DFT results

the reaction Rh(cod)(Cp)* → Rh(cyclo[CCH2CH2CHCHCH2CH2CH])(Cp)* + H* on Rh(211) precovered with 1.1 (Cp) per nm² (1.78 nm² cell, cod: 1,5-cyclooctadiene) was studied in optB88-vdW//rev-vdW-DF2 (remark: the same calculation in rev-vdW-DF2 missed its lab check on clean surfaces' barriers; an adsorbate's ring lies on the surface, and has nearly left its metal), where its transition-state energy relative to the adsorbed reactant equals 0.86 eV. O elimination from cyclo[CH(O)CH2CH2CHCHCH2CH2CH]* on Ir(100) to give cod* + O* (cod: 1,5-cyclooctadiene) was studied in r2SCAN+rVV10//rev-vdW-DF2 (remark: the same calculation in rev-vdW-DF2 missed its lab check), where its transition-state energy relative to the adsorbed reactant equals 0.92 eV. Within optB88-vdW//rev-vdW-DF2, the reaction MoCp2Cl2* → MoCp2Cl* + Cl* on Mo(110) precovered with 11.4 H per nm² (lateral cell area: 1.75 nm²) (remark: the same calculation in rev-vdW-DF2 missed its lab check on clean surfaces' barriers; an adsorbed state may be short-lived) is found to have a transition-state energy relative to the adsorbed reactant of 0.02 eV. Within RPBE//rev-vdW-DF2, CH3CH2I(ads) → CH2CH2I(ads) + H(ads) on Ru(0001) with 1.3 nm⁻² of preadsorbed hexafluoroacetylacetonate (1.59 nm² cell, hfac: hexafluoroacetylacetonate) (remark: a reactant or product has no intact minimum; further bonds break past the saddle) is found to have a transition-state energy relative to the adsorbed reactant of 0.26 eV.